At the PBE (216 sites) and PyCCE level, the NV⁻ defect in diamond containing 2.27 at.% carbon-13 shows a nuclear-spin memory qubits per defect center of 0.797 and a free-induction decay time T_2* of 0.626 µs.